Calculated properties

DFT-PBEsol run on triclinic Ge₅Sn (space group P1, No. 1), silicon-on-tin substitution (Si_{Sn}) (site 2 of 2), on 1 of 6 sublattice sites finished: density of electronic states g(E) within roughly 0.4 eV on either side of the Fermi level = 0.060 states/eV per atom
rev-vdW-DF2 run on rhombohedral SSb₂Se₂ (space group R-3m, No. 166) (remark: without LO-TO splitting) finished: highest optical phonon frequency at Γ = 215 cm⁻¹